Computed values

r2SCAN+rVV10 run on Mn2Ga2Se5 (P-3m1), sheet, 1 layer (remark: not the ground state) finished: mean distance to the nearest neighbour = 2.471 Å, height between the outermost atoms = 12.77 Å, lattice constant a = 3.863 Å
r2SCAN+rVV10 run on K3CrH6 (Fm-3m), (110) surface, 11.9 Å film (remark: doubtful: it includes the strain energy of another functional's geometry) finished: surface energy = 0.46 J/m²
GGA-PBEsol run on tetragonal Hf1 Mo1 N1 (P4/nmm), C replacing N, 1/8 substitution finished: substitution energy = 1.90 eV
r2SCAN+rVV10 run on rhombohedral Rb1 Sc1 Te2 (R3m), S replacing Te (site 2 of 2), 1/14 substitution finished: calculated widest gap near the Fermi level = 1.279 eV, calculated gap between filled and empty levels = 1.279 eV
r²SCAN run on Zr5In (Cmmm), (010) surface, 13.6 Å film finished: surface energy = 1.79 J/m²
r2SCAN+D3(BJ) run on VPt2S4Te2 (C2/m), sheet, 1 layer (remark: doubtful) finished: density of states within about 0.2 eV of the Fermi level = 0.154 states/eV per atom, spin polarisation near the Fermi level = 70.61 %, largest spin moment on one atom = 1.360 μB
vdW-DF3-opt2 run on rhombohedral S1 Se2 Te1 Zn4 (11-20) (R3m), thickness t = 10.0 Å finished: electron affinity = 4.16 eV
GGA-PBEsol run on Al2 Cu1 Sc3, film, in (101) orientation,, ≈12-Å-thick layer, film plane {310} in the underlying cubic frame, outermost Al exchanged for Ga finished: work function = 3.63 eV
PET-OMat-S (machine-learned potential) run on ScHf4N4 (I4/m) (remark: without LO-TO splitting) finished: highest zone-center phonon frequency = 545 cm⁻¹
r2SCAN+D3(BJ) run on trigonal Pt2 S3 Se3 Zr1 (P3m1), As replacing Se (site 2 of 3), 1/12 substitution finished: lattice constant a = 3.675 Å, lattice constant c = 16.06 Å, mean distance from the doped site to its 3 nearest neighbours = 2.464 Å, change in volume per atom = -2.196 %
BEEF-vdW run on tetragonal Ca1 Ga2 Ni2 (I4/mmm) finished: density of states within about 0.4 eV of the Fermi level = 0.595 states/eV per atom
GAM run on hexagonal Ag4 Mg6 Y1 (P-6m2), Au replacing Mg (4-fold site), 1/18 substitution finished: density of states within about 0.4 eV of the Fermi level = 0.428 states/eV per atom
SevenNet-0 (machine-learned potential) run on hexagonal F6 Th1 Tl2 (P-62m), neutral native Tl interstitial, 27-atom cell, μ_i = μ_i(pure element) (remark: doubtful: the cell, or its vacuum, may be too small for this result) finished: formation energy = 1.34 eV
r²SCAN run on tetragonal Ca1 P2 Pd4 (001) (P4_2/mnm), thickness t = 5.5 Å (remark: doubtful) finished: density of states within about 0.2 eV of the Fermi level = 0.740 states/eV per atom
GGA-PBEsol run on trigonal Bi2 Li3 Tb1 (10-10) (P-3m1), thickness t = 8.0 Å finished: net magnetic moment = 0.98 μB per atom
GGA-PBEsol run on orthorhombic Ge1 Ni1 Zr1 (010) (Pnma), thickness t = 5.8 Å finished: surface energy = 2.35 J/m²